Within PET-OMAD-S (machine-learned potential), orthorhombic Ge₂TiV in Pmm2 ((100) in-plane biaxial strain of +1.5%) is found to have a total energy per atom referenced to zero strain of 3.901 meV atom⁻¹ and a mean in-plane normal stress in the tension-positive convention of 3.029 GPa. Within PET-OMat-S (machine-learned potential), Mn2CoSn3 in Cmmm is found to have a bulk modulus K of 79 GPa.